First-principles data

Formula  Space group  Case  Method  Remark  Result
intermetallic Al3NbMo4  P4/mmm, no. 123  (100)-plane biaxial strain: -1.5%  LDA  -  density of states within about 0.2 eV of the Fermi energy 0.602 states/eV per atom
NbWRuNi5  Pmm2  -3% biaxial strain in the (001) plane, other dimensions held  GGA-PBEsol  -  density of states within about 0.2 eV of the Fermi energy 1.155 states/eV per atom; E(ε) − E(0) 42.24 meV atom⁻¹; mean in-plane stress (negative in compression) -19.58 GPa
ordered SrZn2Ge0.5Si1.5  P-4m2, no. 115  under biaxial strain of +2% in the (001) plane, other dimensions fixed  r²SCAN  -  density of states within about 0.2 eV of the Fermi energy 0.211 states/eV per atom; E(ε) − E(0) 7.470 meV atom⁻¹; mean in-plane stress (negative in compression) 2.946 GPa
intermetallic Mg2Sc2Pt3  R-3m, no. 166  (0001)-plane biaxial strain: +3%  GGA-PBEsol  -  density of states within about 0.2 eV of the Fermi energy 0.565 states/eV per atom; E(ε) − E(0) 20.31 meV atom⁻¹; mean in-plane stress (negative in compression) 5.821 GPa
VTaMnGe  F-43m  on the lattice of VCrMnGe  SOGGA  -  density of states within about 0.2 eV of the Fermi energy 1.006 states/eV per atom; average Fermi velocity 2.918 10⁵ m/s; maximum local spin moment 0.000 μB
intermetallic PtCu5Al4  P3m1, no. 156  (0001)-plane biaxial strain: -2.4%  HSE  -  density of states within about 0.2 eV of the Fermi energy 0.317 states/eV per atom; E(ε) − E(0) 13.30 meV atom⁻¹; mean in-plane stress (negative in compression) -6.361 GPa
Cr5W2  I4/mmm  -  vdW-DF2  -  density of states within about 0.2 eV of the Fermi energy 0.802 states/eV per atom
Al5As2Sb3  R-3m  -1% uniaxial strain along [0001]  GGA-PBEsol  -  density of states within about 0.2 eV of the Fermi energy 0.389 states/eV per atom; E(ε) − E(0) 0.533 meV atom⁻¹; uniaxial stress (+ tensile, − compressive) -0.762 GPa
titanium gallium nitride Ti2GaN  R-3m, no. 166  -  PBEsol+SOC  -  density of states within about 0.2 eV of the Fermi energy 0.436 states/eV per atom
CoSn2 (cobalt distannide)  I4/mcm, no. 140  (100)-plane biaxial strain: +1.6%  vdW-DF2  -  density of states within about 0.2 eV of the Fermi energy 0.753 states/eV per atom; E(ε) − E(0) 4.466 meV atom⁻¹; mean in-plane stress (negative in compression) 1.959 GPa
lutetium tantalum nitride LuTaN2  P63/mmc, no. 194  -  WC  -  density of states within about 0.2 eV of the Fermi energy 0.020 states/eV per atom
intermetallic Ta5Mn4Ni  P4/mmm, no. 123  (001)-plane biaxial strain: +3%  HSE  doubtful  density of states within about 0.2 eV of the Fermi energy 0.392 states/eV per atom
YSi2  P6/mmm  +2.25% shear strain between [1-100] and [11-20]  r²SCAN  -  density of states within about 0.2 eV of the Fermi energy 0.551 states/eV per atom; average Fermi velocity 7.283 10⁵ m/s
ScSb (scandium antimonide)  P63/mmc, no. 194  starting prototype: wurtzite  r²SCAN  -  density of states within about 0.2 eV of the Fermi energy 0.091 states/eV per atom; GH 12.90 GPa; Young's modulus (Voigt–Reuss–Hill average) 35.84 GPa; total energy with respect to the NaCl-type structure 211.3 meV atom⁻¹; Poisson's ratio from the Hill-averaged bulk and shear moduli 0.389
intermetallic ZrFeRhTl  F-43m, no. 216  -  GGA-PBEsol  -  density of states within about 0.2 eV of the Fermi energy 0.307 states/eV per atom; average Fermi velocity 2.629 10⁵ m/s; GH 75.05 GPa; Young's modulus (Voigt–Reuss–Hill average) 197.8 GPa; elastic stiffness c11 255.8 GPa; elastic stiffness c12 143.7 GPa
Fe5Co3  I4/mmm  -  PBEsol+SOC  -  density of states within about 0.2 eV of the Fermi energy 0.458 states/eV per atom; maximum local spin moment 2.687 μB; maximum absolute m_orb over all atomic sites 0.079 μB
intermetallic FeIr3Ga4  Im-3m, no. 229  -  LDA  -  density of states within about 0.2 eV of the Fermi energy 0.237 states/eV per atom
intermetallic TiZnIn  P63/mmc, no. 194  -  HSE12s  -  density of states within about 0.2 eV of the Fermi energy 0.301 states/eV per atom; GH 58.88 GPa; Young's modulus (Voigt–Reuss–Hill average) 148.6 GPa; elastic stiffness c11 183.3 GPa; elastic stiffness c12 91.39 GPa; elastic stiffness c13 45.89 GPa
BaMn2PBi  I4mm, no. 107  -  LDA  not the ground state  density of states within about 0.2 eV of the Fermi energy 0.839 states/eV per atom; spin polarisation in the vicinity of the Fermi level -17.20 %; maximum local spin moment 1.749 μB; E_MCA (positive: easy axis, negative: easy plane) 0.249 meV atom⁻¹; MCA energy density (+ easy axis, − easy plane) 1.878 MJ/m³; atomic orbital magnetic moment (most magnetic element) 0.062 μB
lutetium oxide Lu3O  R-3c, no. 167  -  sX-LDA  -  density of states within about 0.2 eV of the Fermi energy 0.845 states/eV per atom
intermetallic MgScHf  I4mm, no. 107  -  WC  -  density of states within about 0.2 eV of the Fermi energy 0.778 states/eV per atom; average Fermi velocity 2.739 10⁵ m/s
intermetallic Ti4Mo3  Cm, no. 8  (010)-plane biaxial strain: +2%  HSE12  -  density of states within about 0.2 eV of the Fermi energy 0.685 states/eV per atom
intermetallic Au6ZnGa  P-6m2, no. 187  -  HSE  -  density of states within about 0.2 eV of the Fermi energy 0.221 states/eV per atom
intermetallic W3Co2Al3  P-62m, no. 189  (11-20)-plane biaxial strain: +1.2%  GGA-PBEsol  -  density of states within about 0.2 eV of the Fermi energy 0.663 states/eV per atom; E(ε) − E(0) 3.621 meV atom⁻¹; mean in-plane stress (negative in compression) 3.562 GPa
NbHf3CN3  Amm2, no. 38  -  WC  -  density of states within about 0.2 eV of the Fermi energy 0.299 states/eV per atom
rubidium ruthenium selenide RbRuSe2  C2/c, no. 15  pressure: 1.5 GPa  r²SCAN  -  density of states within about 0.2 eV of the Fermi energy 0.686 states/eV per atom
intermetallic IrCo6Pt  P-6m2, no. 187  -  LDA  -  density of states within about 0.2 eV of the Fermi energy 1.184 states/eV per atom; spin polarisation in the vicinity of the Fermi level 0.76 %; GH 126.6 GPa; Young's modulus (Voigt–Reuss–Hill average) 326.9 GPa; elastic stiffness c11 429.3 GPa; elastic stiffness c12 190.5 GPa
CoPd4In5  P4/mmm  -  BEEF-vdW  -  density of states within about 0.2 eV of the Fermi energy 0.433 states/eV per atom; spin polarisation in the vicinity of the Fermi level -9.10 %; maximum local spin moment 0.840 μB
intermetallic TiNi2  Immm, no. 71  -  PBEsol+SOC  -  density of states within about 0.2 eV of the Fermi energy 0.672 states/eV per atom
intermetallic Pt2Ni3Pb4  P3m1, no. 156  (0001)-plane biaxial strain: -0.75%  HSE  -  density of states within about 0.2 eV of the Fermi energy 0.370 states/eV per atom; E(ε) − E(0) 1.482 meV atom⁻¹; mean in-plane stress (negative in compression) -1.679 GPa
intermetallic Mn5Co  P-62m, no. 189  -  rSCAN  -  density of states within about 0.2 eV of the Fermi energy 1.166 states/eV per atom
CrW2CN2  I4/mmm  -  GGA-PBEsol  -  density of states within about 0.2 eV of the Fermi energy 0.611 states/eV per atom; GH 163.5 GPa; Young's modulus (Voigt–Reuss–Hill average) 426.0 GPa; elastic stiffness c11 658.5 GPa; elastic stiffness c12 236.9 GPa; elastic stiffness c13 232.7 GPa